GeAs2O7 in P-1, No. 2 / HSE06 / calculated minimum direct band gap: 4.80 eV / calculated E_g (with SOC): 4.75 eV
LiCa2NpSe4 in P2/m, No. 10 / HSE06 / calculated minimum direct band gap: 1.19 eV
Ba2YWO6 in C2/m, No. 12 / HSE06 / calculated minimum direct band gap: 0.93 eV
NaBaClF2 in P4mm / HSE06 / calculated minimum direct band gap: 7.01 eV / calculated E_g (with SOC): 6.94 eV
KAgFeBr5 in C2/c, No. 15 / HSE06 / calculated minimum direct band gap: 1.71 eV
anti-Ruddlesden-Popper Ba4Sb2O / HSE06 / calculated minimum direct band gap: 1.16 eV / calculated E_g (with SOC): 0.95 eV / calculated minimum direct band gap with spin-orbit coupling: 0.95 eV
Li3Ni2SbO6 in C2/m / HSE06 / calculated minimum direct band gap: 4.77 eV / calculated E_g (with SOC): 4.71 eV
NaTlNpCl5 in C2/c, No. 15 / HSE06 / calculated minimum direct band gap: 3.61 eV
AuInS2 in P63/mmc / HSE06 / calculated minimum direct band gap: 2.06 eV / calculated E_g (with SOC): 1.81 eV / calculated minimum direct band gap with spin-orbit coupling: 1.96 eV
Na3LiP2O7 in C222_1, No. 20 / GW (G₀W₀@r²SCAN) / calculated minimum direct band gap: 9.06 eV / quasiparticle weight at the valence band maximum: 0.82 / quasiparticle residue at the bottom of the conduction band: 0.88
C16H14CaO8 in C2/c / HSE06 / calculated minimum direct band gap: 4.17 eV / calculated E_g (with SOC): 4.10 eV
Ca2BN2H in Pnma, No. 62 / GW (G₀W₀@r²SCAN) / calculated minimum direct band gap: 5.49 eV / quasiparticle weight at the valence band maximum: 0.77 / quasiparticle residue at the bottom of the conduction band: 0.82